We ran rev-vdW-DF2//r²SCAN+rVV10 on the etch step (*O)SiF3 + CH3F(g) → *OCH3 + SiF4(g) (CH3F breaking the last Si-O back bond; once the site has reacted with 1 HF) on α-quartz SiO2(0001) slab terminated with 9.7 fluorine atoms per nm² (1.44 nm² supercell) (remark: r2SCAN+rVV10 missed its lab check on barriers; a barrierless path may exist; a higher saddle may lie on the way; other bonds change too; the saddle covers only a later part of the step) and found that its barrier height ΔE‡ above the adsorbed pre-reaction complex is 3.15 eV, its ΔETS vs. isolated reactants is 2.92 eV and its overall energy barrier (largest increase from any state to a subsequent one, including desorption) is 3.15 eV.
We ran ωB97M-V/SMD//B3LYP-D4 on the aqueous cleavage of the Si-Si bond of Si(OSiH3)(SiH3)(OH)-SiH3 (a cluster model of silicon with oxygen) by F⁻ (3 additional explicit water molecules, 1 M etchant, associative mechanism) (remark: this method missed its lab check; the change with temperature is unreliable) and found that its free energy of activation ΔG_act (80 °C, max. rise from reactants or any prior minimum) is 50.7 kJ/mol and its log10(k_Eyring/s⁻¹) per bond at 80 °C with 1 mol/L etchant is 5.4.
When a Ni-for-Si substitution (NiSi) in zinc-blende SiGe (an ordered alloy, charge -2, spin 1, about C3v symmetry, nucleus: Ge with 1 Ni at 2.33 Å and 3 Si at 2.37 Å, 2.33 Å from the atom with the most spin) is calculated with DD-PBE0 on HSE06 geometries (remark: rough, as it's sensitive to the k-mesh; the isotropic part lacks core polarization), the isotropic ⁷³Ge hyperfine constant is 4.58 MHz and the uniaxial part (A∥ − A_iso)/2 of the Ge-73 hyperfine tensor is 0.05 MHz.
When B on Ga's site next to Mn on Ga's site in wurtzite GaN in P63mc (charge -1, spin 5/2, about C1 symmetry, nucleus: Ga with 4 N at 1.91 to 1.96 Å, 3.2 Å from the atom with the most spin) is calculated with HSE06 (remark: the isotropic part lacks core polarization), the smallest-magnitude principal value of the ⁶⁹Ga hyperfine tensor is 7.03 MHz, the gallium-69 hyperfine parameter along the principal axis of second-strongest coupling is 7.68 MHz and the ⁶⁹Ga principal hyperfine coupling constant (largest in magnitude) is 9.17 MHz.
When a vanadium-for-Hf substitution in monoclinic hafnium(IV) oxide in P2_1/c (charge 0, spin 1/2, about C1 symmetry, nucleus: V with 7 O at 1.84 to 2.34 Å, part of the defect and with the most spin) is calculated with HSE06 (remark: transition-metal guests' couplings missed their lab check; the orbital term is left out, and may be large), the isotropic ⁵¹V hyperfine coupling constant is -130 MHz and the ⁵¹V anisotropic hyperfine coupling constant b (A∥ = A_iso + 2b) is 99.4 MHz.
When a Li interstitial (Li_i) in 2H-molybdenum(IV) selenide is calculated with r²SCAN+rVV10 with HSE06 band edges (remark: a lower state may be missing), the highest stable charge state is 1 e and the lowest thermodynamically stable charge state is 0.00 e.
We ran ωB97X-D3(BJ) on the transition state of the gas-phase abstraction Ru(CH2CHCHCH2)(PhEt) + NH2 → Ru(cyclo[C(CH2CH2)CHCHCHCHCH])(CH2CHCHCH2) + NH3 (doublet path; PhEt: ethylbenzene) and found that its C-H distance (breaking bond) is 1.31 Å, its Mayer bond order of the breaking C–H bond is 0.56, its forming N–H bond length is 1.27 Å and its Mayer bond index for the forming N-H bond is 0.53.
When the gas-phase silylation RuF5 + SiHCl3 → Ru(SiCl3)F4 + HF is calculated with ωB97X-D3(BJ), the H-F distance (new bond, second product) is 0.93 Å and the Mayer bond index for the H-F bond formed in the second product is 0.97.
When a Ti atom (bonded to 4 O, and to Rh of the surface) of intact adsorbed Ti(OMe)4 on uncovered (111) face of rhodium (1.01 nm⁻² coverage) is calculated with RPBE ΔSCF on r²SCAN+rVV10 geometries (remark: not checked against measurements; less sure for a transition metal in a compound), the core-level Ti 2p3/2 binding-energy shift (relative to Ti bonded to 4 O in gaseous Ti(OMe)4, after adding the adsorbate-free surface's work function) is -2.08 eV.
We ran RPBE ΔSCF on r²SCAN+rVV10 geometries on a C atom (bonded to 2 H, N and C; one of 4 alike) of intact adsorbed SiH2(NEt2)2 on uncovered (110) face of molybdenum (0.65 nm⁻² coverage) (remark: its lab check passed, but had no case like this; at best metastable, as a reacted form is lower) and found that its C 1s core-level binding energy relative to EF (calibrated against one experimental peak) is 285.73 eV.
When an O atom (bonded to 2 In and 2 Zn; 2.61 Å from the defect) at an O vacancy with one H 2.9 Å away (charge -1; as H on metal; the missing O was bonded to 1 In and 3 Zn; the metals nearest to the vacant site are Zn at 1.5 Å, Zn at 1.6 Å, Zn at 1.9 Å, In at 2.7 Å and In at 2.9 Å) in amorphous ternary oxide containing indium and zinc in a mole ratio of 1 to 2 is calculated with HSE06 on r²SCAN geometries (remark: such values missed their lab check; a learned potential made the glass; metals trap two of the electrons, and in HSE06 such forms are almost never as stable as charge +1), the ¹⁷O quadrupole coupling C_Q (eQV_zz/h) is 1.94 MHz.
When the reaction F(g) → F(surface) on initially bare Nb(110), after adsorbing 1.1 F per nm² (0.92 nm² cell) is calculated with rev-vdW-DF2//r²SCAN+rVV10 (remark: r2SCAN+rVV10 missed its lab check), the mean ΔE_rxn from zero up to this coverage is -5.87 eV.
We ran rev-vdW-DF2 on Co(tmeda)Cl2* + SiCl3* -> Co(tmeda)Cl* + SiCl4* on the Si-terminated (111) surface of CoSi2 (tmeda: tetramethylethylenediamine) (remark: this method missed its lab check; close to its periodic image, so may depend on the cell's size; further bonds break past the saddle) and found that its activation energy relative to the separately adsorbed reactants is 0.51 eV.
We ran optB88-vdW on rev-vdW-DF2 geometries on an ordered monolayer of the thiol C6H5F9S (R-SH → RS* + ½ H2, R = 1H,1H,2H,2H-perfluorohexyl) on clean Cu(100) single-crystal surface (areal density 3.16 nm⁻², 1-molecule supercell) (remark: not checked against measurements; noisy by about 0.05 eV) and found that its bare-substrate work function is 4.87 eV.
We ran ωB97M-V/SMD//B3LYP-D4 on the aqueous Ga(OH)F(H2O)-OGa(OH)2(H2O) + HF reaction (Ga–O cleavage, Ga2O3 cluster model) (1 M etchant, 3 more waters treated explicitly, bond from the metal to the incoming group forms first) (remark: this method missed its lab check; includes the metal's uptake of water; the metal may hold too few waters; forms with a further bridge, which can be much lower, were left out) and found that its ΔG(separated reactants → reactant complex) at 25 °C is -28.7 kJ/mol, its free energy of TS1 (Ga–F formation with H transfer) relative to the isolated reactants at 25 °C is 4.5 kJ/mol and its G_rel of the product complex (25 °C, reference: infinitely separated reactants) is -29.3 kJ/mol.
We ran r2SCAN on Br bound to the Rh vacancy in rhodium monosilicide in Pnma (bromine with 6 Si and 1 Rh in its coordination shell) and found that its smallest ħω of the three localized Br modes in a rigid host lattice is 22 meV, its second-lowest of the three local vibrational mode energies of Br (host atoms fixed) is 24 meV and its energy of the highest of the three local vibrational modes of Br in a frozen host lattice is 25 meV.
We ran RPBE on W incorporated on an interfacial Ni lattice site in a commensurate NiAl(110)/Ru(0001) heterostructure (1 solute per 0.93 nm², 8:15 surface unit cell match, twist angle 30°, Ru strain -0.2% and -2.2%) (remark: not checked against measurements; an idealized interface, with no sites tried inside the Ru) and found that its lowest segregation energy, referenced to a substitutional site in bulk NiAl (negative values favour segregation) is -0.83 eV.
We ran r2SCAN on heavily doped BP (F-43m) with 1.56% substitution of P by C ([C] = 6.7×10²⁰ cm⁻³) (periodic charge-neutral doping, pristine r2SCAN lattice constants) (remark: not checked against measurements) and found that its average linear lattice expansion if the cell were free to relax is -0.250 %, its linear lattice dilation per unit dopant density is -3.74 Å³ and its theoretical band gap change due to dopant-induced lattice strain alone is -0.010 eV.
We ran DD-PBE0 on HSE06 geometries on a Zn-for-La substitution (ZnLa) in hexagonal lanthanum sesquioxide (charge +1, spin 1, about Cs symmetry, nucleus: La with 7 O at 2.34 to 2.79 Å, 2.79 Å from the atom with the most spin, mean of 2 alike) (remark: a lower, rearranged state exists; the isotropic part lacks core polarization) and found that its isotropic hyperfine constant a_iso of ¹³⁹La is -5.78 MHz and its anisotropic HF constant b of ¹³⁹La (defined by A∥ = a + 2b) is -0.54 MHz.
We ran PBEsol on the band of the antisymmetric Ti-N stretch of N bonded to Hf and five Ti (one mode per cell) at the reacting site after the step HfCl4 → HfCl3* + Cl* on TiN(100), clean surface (1.2 nm² supercell) (remark: such values missed their lab check in r2SCAN+rVV10; the product may have lower forms) and found that its ν̃_harm is 479 cm-1.
We ran HSE06 ΔSCF on r²SCAN+rVV10 geometries on a surface Ga atom (bonded to 3 O, and to Cl of the adsorbate; 0.2 Å below the adsorbate-free surface's top heavy atom) beside reacted AlMe2Cl (split into CH3AlCl (on Ga and O) and CH3 (on Ga)) on pristine β-Ga2O3(010) (0.73 nm⁻² coverage) (remark: its lab check passed, but had no case like this; the surface is metastable, as it has a lower form; other products may be lower) and found that its Ga 2p3/2 chemical shift referenced to the substrate's own Ga 2p3/2 line is 0.11 eV.
When an O atom (bonded to 3 Zn; to 4 Zn without the defect; 3.65 Å from the defect) at an O vacancy (charge +2; the missing O was bonded to 1 In, 1 Ga and 2 Zn; nearest metals Zn at 2.2 Å, Ga at 2.3 Å, Zn at 2.4 Å, In at 2.6 Å and Zn at 3.4 Å) in amorphous 2:1:3 indium-gallium-zinc oxide is calculated with r2SCAN (remark: such values missed their lab check; a learned potential made the glass), the ¹⁷O quadrupole coupling C_Q (eQV_zz/h) is 2.03 MHz and the asymmetry parameter η of the electric field gradient tensor is 0.63.
We ran transition-state theory on rev-vdW-DF2//r²SCAN+rVV10 on the reaction Ga-N-H* + Ti(NMe2)4 → Ga-N-Ti(NMe2)3* + HNMe2 (next cycle's ligand exchange; following N-H* + GaMe3 → N-GaMe2* + CH4 and then N-GaMe2* + NH3 → N-GaMe(NH2)* + CH4 and then N-GaMe(NH2)* + NH3 → N-Ga(NH2)2* + CH4; the grafted Ga is bonded to one N and one NH2 of the surface) on β-Si3N4(0001) with 6.0 NH2 and 6.0 NH per nm² (1.50 nm² cell) (remark: r2SCAN+rVV10 missed its lab check on barriers) and found that its log10 k for the surface reaction of the adsorbed reactant (k in s⁻¹, 100 °C) is 4.4, its log10 k for the surface reaction of the adsorbed reactant (k in s⁻¹, 200 °C) is 6.2, its log10 k for the surface reaction of the adsorbed reactant (k in s⁻¹, 300 °C) is 7.3 and its log10 k for the surface reaction of the adsorbed reactant (k in s⁻¹, 400 °C) is 8.2.
When random substitution of ruthenium by rhenium in elemental ruthenium in P6_3/mmc (25.0 defects per 100 lattice sites) is calculated with r²SCAN on PBEsol geometries, the rough proportion of the projected density of states (PDOS) at the Fermi energy due to ruthenium is 79 % and the rough proportion of the projected density of states (PDOS) at the Fermi energy due to rhenium is 21 %.